First-principles data

CH3CH2I* → CH2CH2I* + H* on Cp-precovered Ru(0001) (1.9 Cp/nm²), in-plane cell area 1.59 nm² / harmonic transition-state theory on rev-vdW-DF2 (remark: this method missed its lab check on clean surfaces' barriers; any barrier to entering the layer is left out; the saddle is mainly another motion than the bond's breaking; may be too fast, as any rise to the separated fragments isn't counted; a reactant or product has no intact minimum; further bonds break past the saddle) / log10 of the probability of reaction per impinging gas molecule at 300 °C, provided the layer does not block it 0.0